Computed values

Within r2SCAN+rVV10, one HF molecule in SiO$_{2}$ in the amorphous state (at one cell's bottleneck, in a ring of 7 Si and 7 O atoms, centred 2.22 Å from the nearest atom of the undisturbed glass, closest contact H to O 1.51 Å, at the transition state) (remark: a learned potential made the glass; one of the path's saddles is unconfirmed, so the barrier may be too low) is found to have a q$_{Bader}$(molecule) of -0.06 e, an intramolecular bond distance of 0.955 Å, a Δr$_{max}$ of the host atoms of 0.29 Å and a strain energy of the glass network of 0.26 eV. One NH3 molecule in porous OSG (SiCOH) with CH3/Si = 2/3 (Si$_{27}$C$_{18}$O$_{45}$H$_{54}$ cell) (at one cell's lowest site, centred 2.56 Å from the nearest atom of the undisturbed glass, closest contact H to O 2.30 Å, at rest) was studied in r2SCAN+rVV10 (remark: the glass is a bond-switching model), where its q$_{Bader}$(molecule) equals 0.01 e, its maximum intramolecular bond length d$_{max}$ equals 1.021 Å, its Δr$_{max}$ of the host atoms equals 0.33 Å and its strain energy of the glass network equals 0.03 eV. One HF molecule in a-SiCN:H with 39 at.% H (modeled as Si$_{36}$N$_{22}$C$_{28}$H$_{54}$) (at one cell's lowest site, centred 2.23 Å from the nearest atom of the undisturbed glass, closest contact H to N 1.54 Å, at rest) was studied in r2SCAN+rVV10 (remark: the glass is a bond-switching model; for the intact gas, which may also react with the glass), where its q$_{Bader}$(molecule) equals -0.10 e, its intramolecular bond distance equals 1.009 Å, its Δr$_{max}$ of the host atoms equals 0.41 Å and its strain energy of the glass network equals 0.09 eV. Within r2SCAN+rVV10, one NO molecule in Si$_{32}$C$_{16}$O$_{48}$H$_{32}$ model of organosilicate glass (SiCOH) in which one bridge in four is CH$_{2}$ (at one cell's lowest site, centred 2.59 Å from the nearest atom of the undisturbed glass, closest contact O to H 2.57 Å, at rest) (remark: the glass is a bond-switching model; the search can miss sites where the gas takes an electron or reacts; a lower site may be missing) is found to have a q$_{Bader}$(molecule) of -0.01 e, a spin moment on the molecule normalized to the free-molecule value of 0.99, an intramolecular bond distance of 1.166 Å, a Δr$_{max}$ of the host atoms of 0.05 Å and a strain energy of the glass network of 0.00 eV. Within r2SCAN+rVV10, one H2O molecule in a-SiCN:H with 21 at.% H (modeled as Si$_{46}$N$_{32}$C$_{26}$H$_{28}$) (at one cell's lowest site, centred 1.9 Å from the nearest atom of the undisturbed glass, closest contact H to H 1.59 Å, at rest) (remark: the glass is a bond-switching model; for the intact gas, which may also react with the glass) is found to have a q$_{Bader}$(molecule) of -0.04 e, a maximum intramolecular bond length d$_{max}$ of 0.977 Å, a Δr$_{max}$ of the host atoms of 0.19 Å and a strain energy of the glass network of 0.06 eV. Within r2SCAN+rVV10, one N2 molecule in glassy phosphosilicate network of composition Si$_{32}$P$_{4}$O$_{74}$ with 0.125 P atoms per Si (at one cell's lowest site, centred 3.13 Å from the nearest atom of the undisturbed glass, closest contact N to O 3.08 Å, at rest) (remark: the glass is a bond-switching model) is found to have a q$_{Bader}$(molecule) of -0.01 e, an intramolecular bond distance of 1.113 Å, a Δr$_{max}$ of the host atoms of 0.10 Å and a strain energy of the glass network of 0.01 eV. One H2 molecule in InGaZnO$_{4}$ in the amorphous state (at one cell's lowest site, centred 2.5 Å from the nearest atom of the undisturbed glass, closest contact H to O 2.20 Å, at rest) was studied in r2SCAN+rVV10 (remark: a learned potential made the glass; for the intact gas, which may also react with the glass), where its q$_{Bader}$(molecule) equals -0.01 e, its intramolecular bond distance equals 0.757 Å, its Δr$_{max}$ of the host atoms equals 0.07 Å and its strain energy of the glass network equals 0.02 eV. Within r2SCAN+rVV10, one CO molecule in Si$_{4}$O$_{5}$N$_{2}$ in the amorphous state (at one cell's bottleneck, in a ring of 7 Si, 1 N and 6 O atoms, centred 2 Å from the nearest atom of the undisturbed glass, closest contact C to N 2.20 Å, at the transition state) (remark: a learned potential made the glass; for the intact gas, which may also react with the glass) is found to have a q$_{Bader}$(molecule) of -0.13 e, an intramolecular bond distance of 1.148 Å, a Δr$_{max}$ of the host atoms of 0.48 Å and a strain energy of the glass network of 0.79 eV. Within r2SCAN+rVV10, one CO2 molecule in a-Si:H supercell of composition H$_{12}$Si$_{108}$ (hydrogen atomic fraction 10%) (at one cell's bottleneck, in a ring of 16 Si atoms, centred 1.52 Å from the nearest atom of the undisturbed glass, closest contact C to H 1.97 Å, at the transition state) (remark: a learned potential made the glass; for the intact gas, which may also react with the glass) is found to have a q$_{Bader}$(molecule) of -0.11 e, a maximum intramolecular bond length d$_{max}$ of 1.172 Å, a Δr$_{max}$ of the host atoms of 0.77 Å and a strain energy of the glass network of 0.84 eV. Within r2SCAN+rVV10, one HF molecule in amorphous SiC:H with a hydrogen content of 42 at.% (simulation cell Si$_{40}$C$_{44}$H$_{60}$) (at one cell's lowest site, centred 2.49 Å from the nearest atom of the undisturbed glass, closest contact H to H 1.59 Å, at rest) (remark: the glass is a bond-switching model) is found to have a q$_{Bader}$(molecule) of -0.05 e, an intramolecular bond distance of 0.946 Å, a Δr$_{max}$ of the host atoms of 0.10 Å and a strain energy of the glass network of 0.02 eV. One CH4 molecule in SiO$_{2}$ glass with six Si atoms per OH group (represented by Si$_{36}$O$_{75}$H$_{6}$) (at one cell's lowest site, centred 3 Å from the nearest atom of the undisturbed glass, closest contact H to O 2.53 Å, at rest) was studied in r2SCAN+rVV10 (remark: the glass is a bond-switching model), where its q$_{Bader}$(molecule) equals 0.01 e, its maximum intramolecular bond length d$_{max}$ equals 1.094 Å, its Δr$_{max}$ of the host atoms equals 0.94 Å and its strain energy of the glass network equals 0.03 eV. Within r2SCAN+rVV10, one H2 molecule in sp²-bonded a-BN (at one cell's lowest site, centred 2.99 Å from the nearest atom of the undisturbed glass, closest contact H to B 2.95 Å, at rest) (remark: the glass is a bond-switching model; for the intact gas, which may also react with the glass) is found to have a q$_{Bader}$(molecule) of 0.00 e, an intramolecular bond distance of 0.749 Å, a Δr$_{max}$ of the host atoms of 0.01 Å and a strain energy of the glass network of 0.00 eV. Within r2SCAN+rVV10, one HF molecule in organosilicate glass (SiCOH) with one methyl group to each Si (modelled as Si22C22O33H66) (at one cell's lowest site, centred 2.32 Å from the nearest atom of the undisturbed glass, closest contacts H to O 1.62 Å and F to H 2.47 Å, at rest) (remark: the glass is a bond-switching model) is found to have a q$_{Bader}$(molecule) of -0.05 e, an intramolecular bond distance of 0.960 Å, a Δr$_{max}$ of the host atoms of 0.38 Å and a strain energy of the glass network of 0.06 eV. One Cl2 molecule in fluorosilicate glass (SiOF) with 7% F (modelled as Si36F8O68) (at one cell's lowest site, centred 3.03 Å from the nearest atom of the undisturbed glass, closest contact Cl to O 2.97 Å, at rest) was studied in r2SCAN+rVV10 (remark: the glass is a bond-switching model), where its q$_{Bader}$(molecule) equals 0.02 e, its intramolecular bond distance equals 1.983 Å, its Δr$_{max}$ of the host atoms equals 0.25 Å and its strain energy of the glass network equals 0.06 eV. Within r2SCAN+rVV10, one NH3 molecule in H-containing amorphous SiOCN (11 at.% H, simulated as Si$_{40}$O$_{40}$N$_{18}$C$_{10}$H$_{14}$) (at one cell's lowest site, centred 2.25 Å from the nearest atom of the undisturbed glass, closest contact H to O 2.10 Å, at rest) (remark: the glass is a bond-switching model) is found to have a q$_{Bader}$(molecule) of 0.02 e, a maximum intramolecular bond length d$_{max}$ of 1.023 Å, a Δr$_{max}$ of the host atoms of 0.33 Å and a strain energy of the glass network of 0.06 eV. Within r2SCAN+rVV10, one H2 molecule in BPSG with an atomic ratio B:P:Si = 3:2:14 (modeled as Si$_{28}$B$_{6}$P$_{4}$O$_{75}$) (at one cell's lowest site, centred 2.75 Å from the nearest atom of the undisturbed glass, closest contact H to O 2.51 Å, at rest) (remark: the glass is a bond-switching model) is found to have a q$_{Bader}$(molecule) of 0.00 e, an intramolecular bond distance of 0.749 Å, a Δr$_{max}$ of the host atoms of 0.08 Å and a strain energy of the glass network of 0.00 eV.